Crystal & System & Method & Remark & E_mix (reference: WMoSe3Te and WMoSe3S sheets of the same type) [meV/atom] \\
\hline
W2Mo2Se6TeS & sheet & r²SCAN+rVV10 & doubtful: it includes the strain energy of another functional's geometry & -2.923 \\